Simulation summary

Ba1 In1 Sr1 Zn6 (space group #156) by r2SCAN+SOC (remark: doubtful: the cell and its end members may not have kept one structure) => mixing energy relative to Sr2Zn6In and Ba2Zn6In in the P-3m1 structure 5.559 meV per atom